DFT results

Co substituting for Ru in Ta2RuNiSn2 (I-42d) (1 in 4) was studied in r²SCAN, where its substitution energy E_sub equals 0.62 eV.